Calculated properties

Formula	Symmetry	Theory	Remark	Magnetic moment per atom [Bohr magnetons per atom]
tetragonal In1 Mn1 Si1	P4/nmm	DFT-r2SCAN	-	0.0
CuCoScF7	P21/c	r2SCAN+U	-	0.0
orthorhombic Ga1 La3 P4	Pmn21	r2SCAN+rVV10	-	0.0
LiScRhBi	F-43m	DFT-r2SCAN	-	0.0
Ca3CSe	Cm	DFT-r2SCAN	-	0.0
trigonal Ag3 As1 Sn6	P3	DFT-r2SCAN	-	0.0
orthorhombic Co2 Rh1 Sb3	Immm	r2SCAN+rVV10	-	0.0
Lu4O5	P-3	DFT-r2SCAN	-	0.0
tetragonal Ge3 La1 Ni1	I4mm	DFT-r2SCAN	-	0.0
hexagonal Cs1 H6 Ir1 Mn1	P6322	DFT-r2SCAN	-	0.0
tetragonal O16 Si3 V8	P-4m2	r2SCAN+U	-	0.0
tetragonal Fe2 Ga1 Ti1	I4/mmm	DFT-r2SCAN	-	0.9
Y4AgGa3	P21/m	DFT-r2SCAN	the magnetic order is undecided	0.2
tetragonal Al1 Mn1 O6 Os1	P-421m	DFT-r2SCAN	-	0.0
orthorhombic Al3 N1 Te3	Imm2	r2SCAN+rVV10	-	0.0
Bi2TeSe6	C2	r2SCAN+rVV10	-	0.0
α-trigermanium tetranitride	-	DFT-r2SCAN	-	0.0
CuFeO(AsO4)	C2/c	DFT-HSE06	-	0.0
orthorhombic Au36 Cs35	Pmm2	DFT-r2SCAN	-	0.0
orthorhombic As1 S15 Sm16	Pmmm	DFT-r2SCAN	4f moments left out	0.0
triclinic Ga2 Hf2 N1	P-1	DFT-r2SCAN	-	0.0
Nb3O2Br2F9	P-1	rev-vdW-DF2	-	0.0
tetragonal Ga1 Mn4 Rh2 Si1	P-4m2	DFT-r2SCAN	-	0.1
hexagonal Mo3 N6 Ni2	P63/mcm	DFT-r2SCAN	-	0.0